Simulation summary

HSE06 on r2SCAN geometries predicts that fluorine interstitial at the 30-degree Si-core basal-plane Shockley partial in C1 Si1 (space group P63mc, #186) (4H polytype, Burgers vector 1/3⟨1-100⟩, line along ⟨11-20⟩, glide plane (0001), core structure: glide set, with its core atoms paired along the line, one defect per 12.3 Å of line) (remark: the same calculation in r2SCAN missed its lab check in Si) has a binding energy to the dislocation (positive if they attract, Fermi level 0.72 eV above the valence band) of 3.48 eV and a binding energy to the dislocation (positive if they attract, Fermi level 2.96 eV above the valence band) of 0.56 eV.
HSE06 on r2SCAN geometries gives interstitial Be at the Lomer edge dislocation in Si (space group Fd-3m) (Burgers vector 1/2⟨110⟩, line along ⟨110⟩, glide plane (001), core structure: 5/7 ring, one defect per 15.4 Å of line) (remark: the same calculation in r2SCAN missed its lab check; may be much too strong, as the cell's other dislocations add to the shear; the clean core has a lower form, which was corrected for; the crystal between the cell's cores is strongly sheared) a binding energy to the dislocation (positive if they attract, Fermi level 0.23 eV above the valence band) of 0.63 eV and a binding energy to the dislocation (positive if they attract, Fermi level 0.93 eV above the valence band) of 1.26 eV.
r²SCAN predicts that P-site As in the core of the 90° P-core Shockley partial in In1 P1 (space group F-43m, #216) (Burgers vector 1/6⟨112⟩, line along ⟨110⟩, glide plane (111), core structure: glide set, with the double-period reconstruction, one defect per 16.7 Å of line) (remark: this method missed its lab check in Si) has a binding energy to the dislocation (positive if they attract, Fermi level 0.49 eV above the valence band) of 0.10 eV and a binding energy to the dislocation (positive if they attract, Fermi level 1.03 eV above the valence band) of 0.10 eV.
r²SCAN predicts that As-site Te impurity at the Lomer edge dislocation with Ga core in As1 Ga1 (space group F-43m, #216) (Burgers vector 1/2⟨110⟩, line along ⟨110⟩, glide plane (001), core structure: 5/7 ring, one defect per 16.0 Å of line) (remark: this method missed its lab check in Si; includes the potential of a charged line, which depends on the cell; the crystal between the cell's cores is strongly sheared) has a binding energy to the dislocation (positive if they attract, Fermi level 0.24 eV above the valence band) of 0.82 eV and a binding energy to the dislocation (positive if they attract, Fermi level 0.37 eV above the valence band) of 0.82 eV.